| formula | symmetry | case | functional | result |
|---|---|---|---|---|
| δ-AuSn | P63/mmc | - | r2SCAN+SOC | electronic DOS in a window of about ±0.2 eV centered on the Fermi energy 0.318 states/eV per atom; average Fermi velocity 11.33 10⁵ m/s |
| CoCu3 | Cmcm | spins parallel | PBEsol | electronic DOS in a window of about ±0.4 eV centered on the Fermi energy 0.762 states/eV per atom; degree of spin polarisation around E_F -53.74 %; maximum local spin moment 1.464 μB |
| Ti₂WRu₃Si₃ | #38 | in the Zr₂WRu₃Si₃ lattice | LDA | electronic DOS in a window of about ±0.2 eV centered on the Fermi energy 0.723 states/eV per atom |
| In₂MnHf₂S₆ | #12 | - | PBEsol | ΔE_f -1.04 eV/atom |
| ScAg₂SbS₄ | #10 | - | HSE06 | computed energy gap 0.96 eV |
| ordered HfS₁.₂₅Te₀.₇₅ | #156 | - | r2SCAN+D3(BJ) | ρ_calc 6.862 g/cm^3; ⟨d_NN⟩ 2.648 Å; unit-cell parameter a 3.730 Å; c 25.25 Å; mean distance d_avg of the 6 nearest atoms from the Hf site 2.663 Å |
| Mg₄CoSTe₄ | #82 | - | rVV10+SOC | magnetic moment 0.29 Bohr magnetons per atom |
| ZrCdAl₂ | #123 | - | HSE06 | lowest optical phonon frequency at Γ (imaginary shown as negative) 125.3 cm⁻¹ |